Simulation summary

[r²SCAN] Pd3Cd intermetallic (Pm-3m, cubic): density = 11.23 g/cm³, mean distance to the nearest neighbour = 2.826 Å, lattice constant a = 3.997 Å, mean distance from the Cd site to its 12 nearest neighbours = 2.826 Å